First-principles data

harmonic transition-state theory on optB88-vdW//rev-vdW-DF2 predicts that COOH* → CO<sub>2</sub>* + H* on D0₂₃-ZrAl<sub>3</sub>(110), Al-terminated (remark: the same calculation in rev-vdW-DF2 missed its lab check on barriers) has a log10(k<sub>f</sub>/s⁻¹) at 200 °C of 1.6, a log10(k<sub>f</sub>/s⁻¹) at 300 °C of 3.6, a log10(k<sub>f</sub>/s⁻¹) at 400 °C of 5.0 and a log10 of the reverse rate constant in s⁻¹ at 300 °C, per site at unit coverages of 1.1.
DD-PBE0 on HSE06 geometries gives Pb<sub>Zr</sub> in monoclinic ZrO<sub>2</sub> (P2<sub>1</sub>/c, #14) (charge +1, spin 1/2, about C1 symmetry, nucleus: O with 2 Zr at 2.08 to 2.13 Å, 1 O at 2.31 Å and 1 Pb at 2.49 Å, with the most spin) an isotropic hyperfine parameter a for ¹⁷O of -46.0 MHz, an A<sub>dip</sub>(¹⁷O) (A∥ = A<sub>iso</sub> + 2A_dip) of -84.1 MHz, a ¹⁷O C<sub>Q</sub> of -10.2 MHz and a local spin population from Voronoi analysis of 0.538 electrons.
transition-state theory on RPBE with PBEsol's prefactor predicts that a single Pt adatom at a B step (with a triangular microfacet) of Pd(111) (remark: the same calculation in r2SCAN+rVV10 missed its lab check on barriers; the adatom is metastable, as it's lower once it enters or rearranges the surface; the slab's magnetism may be an artefact; the prefactor is assumed, and may be tenfold off) has a frequency per pathway of exchange descent at the step edge at 25 °C of 8e+08 s⁻¹, a frequency per pathway of exchange descent at the step edge at 100 °C of 3.7e+09 s⁻¹, a frequency per pathway of exchange descent at the step edge at 250 °C of 2.2e+10 s⁻¹ and a frequency per pathway of exchange descent at the step edge at 400 °C of 5.7e+10 s⁻¹.
r²SCAN+rVV10 predicts that the reaction CH3* + H* → CH4(g) (recombinative desorption) at the two atoms of one dimer (Ge-CH3 and Sn-H) on otherwise clean germanium (001)-(2×1) surface (in-plane supercell area 2.56 nm²) (remark: the surface rearranged as it relaxed) has a d(C–H) at the TS (bond formed) of 1.57 Å, a R(Ge-C) in the transition-state geometry, bond broken of 2.21 Å, a R(Sn-H) in the transition-state geometry, bond broken of 2.32 Å and a lower bound on the imaginary frequency of the transition state of 1201 cm-1.